Simulation summary

- Sn2Ge2S3Se5 [Pm], sheet, 2 layers: HSE06+D3 cleavage energy 0.23 J m-2
- (100)-oriented tetragonal Sr2CoWO6 surface, 11.0 Å film: HSE06 (remark: not the ground state) net magnetization 0.30 μ_B/atom
- VMo3Ga2C2 [P3m1], neutral C-on-Ga antisite (next to 6 Ga and 6 Mo), 32-atom cell, from the pure elements: HSE06 (remark: doubtful: it includes the strain energy of another functional's geometry) formation energy 3.73 eV
- Cu5NiSe8 [F-43m]: WC average DOS within approximately ±0.4 eV of the Fermi level 0.788 states/eV per atom
- Ca4PdPt3In2 [P1]: HSE06 mean atomic volume 23.0 Å³/atom
- ordered Mg0.125Cd0.75Hg0.125Te [P1, no. 1], neutral mercury interstitial (Hg_i), 32-atom cell: PBEsol theoretical max. energy gap near EF 0.443 eV, theoretical electronic gap between occupied and empty levels 0.443 eV
- (100)-oriented SrZnAsF surface [P4/nmm, no. 129], 4.1 Å film: HSE06 CBM depth below vacuum 2.89 eV
- Hg4S3Se [P3m1]: HISS theoretical max. energy gap near EF 0.493 eV, theoretical electronic gap between occupied and empty levels 0.493 eV